GaP (gallium phosphide) (space group F-43m), P recoil, bonded to 4 Ga, 144-atom cell at 0 K, kicked along [0.32 -0.48 1], 26° from pointing at a bonded neighbour, on a line that passes 1.0 Å from the Ga atom 2.1 Å ahead, one trajectory after a recoil of 39.1 eV by r²SCAN molecular dynamics (remark: may be off, as a trajectory didn't conserve energy well) → PKA displacement at t = 38.16 fs 3.69 Å, PKA displacement at t = 58.14 fs 4.91 Å, PKA displacement at t = 88.44 fs 5.56 Å, PKA displacement at t = 130.88 fs 5.84 Å, PKA displacement at t = 194.32 fs 6.25 Å, PKA displacement at t = 289.85 fs 7.27 Å